Computed values

(010)-oriented monoclinic KO3Cl surface (P2_1/m), 11.2 Å film by PBEsol -> electron affinity χ 1.67 eV
(11-20)-oriented KYF4 surface (R-3m), 4.0 Å film by PBE0 -> electron affinity χ 0.67 eV
Ga2NP (R3m), (11-20) surface, 7.0 Å film by PBE+D3(BJ) -> electron affinity χ 4.24 eV
PtS2 (P-3m1), 2D sheet, 2 layers by HSE06 -> electron affinity χ 4.58 eV
(100)-oriented TiSiO4 surface (Cmmm), 12.5 Å film by PBEsol -> electron affinity χ 6.37 eV
galena (PbS), (001) slab, 15.1 Å film by PBE -> electron affinity χ 3.53 eV; vs lab value: PbS (Fm-3m): electron affinity = 4.6 eV (300 K)
SnGeN2 (Ima2), (010) surface, 3.9 Å film by PBEsol -> electron affinity χ 4.11 eV
(100)-oriented ordered Ga0.5Al0.5N surface (P-4m2), 11.0 Å film by LDA -> electron affinity χ 3.92 eV
SiO2, (10-10) film, about 7 Å thick, with Se for the outermost O by PBE -> electron affinity χ 4.63 eV
(11-20)-oriented Ge3SSeTe surface (P3m1), 9.9 Å film by r2SCAN -> electron affinity χ 4.14 eV
LiAlO2 (P41212), (001) surface, 9.4 Å film by rSCAN -> electron affinity χ 2.20 eV
CsRbFCl (P4mm), (110) surface, 12.6 Å film by PBE -> electron affinity χ 1.17 eV
(100)-oriented NaZnSb surface (P4/nmm), 11.0 Å film by r2SCAN -> electron affinity χ 3.48 eV
(101)-oriented SrFe2As2 surface (I4/mmm), 3.7 Å film by PW91 (remark: doubtful) -> electron affinity χ 4.20 eV
Hf2ZrS6, 2D sheet by r2SCAN -> electron affinity χ 5.16 eV
Sb2Se3, 2D sheet by PBEsol -> electron affinity χ 4.93 eV